Q: What does HSE06 on r²SCAN geometries give for InAlP2:S (space group P-4m2) with S substituting 6.25% of P, [S_P] = 1.4×10²¹ cm⁻³ (ordered alloy, periodic array of neutral dopants, at the undoped r2SCAN lattice, no spin-orbit coupling) (remark: this method missed its lab check)?
A: The optical effective mass along c (undoped host with as many electrons in rigid bands) is 0.365 m_e and the optical effective mass perpendicular to c (undoped host with as many electrons in rigid bands) is 0.487 m_e.